Calculated properties

Within PBE, the 1T-nickel ditelluride (11-20) surface [No. 164] (film 3.9 angstroms in thickness) is found to have a density of electronic states g(E) within roughly 0.2 eV on either side of the Fermi level of 0.732 states/eV per atom.
MgNi2O4 [No. 88] was studied in mBJ, where its net magnetic moment μ equals 0.29 μ_B/atom.
Within PBE, the InAl3N4 (11-20) surface [No. 156] (film 6.4 angstroms in thickness) (remark: doubtful: it includes the strain energy of another functional's geometry) is found to have a specific surface energy of 1.63 J/m².
Within PBEsol, the MgCd2ZnS4 (010) surface [No. 8] (film 8.0 angstroms in thickness) is found to have a mean distance to the closest neighbouring atom of 2.364 angstrom, a slab thickness between the outermost nuclei of 6.735 angstrom and a minimum distance between any two atoms of 2.244 angstrom.